DFT results

AsSc₂Se, (112̄0) slab, slab thickness ca. 10 Å, Miller indices {110} in the underlying cubic lattice, Lu substitution at the outermost Sc positions | r2SCAN | work function 3.1 eV
Au₂Nb (space group No. 139), (001)-oriented surface, t_film = 6.0 Å | r²SCAN+SOC | work function 4.5 eV
PtRhW (space group No. 44), (110)-oriented surface, t_film = 8.9 Å | HSE12s | work function 5.1 eV
Ti13Ni2 (space group P-1), (010) surface, 12.8 Å film | PBEsol | work function 3.4 eV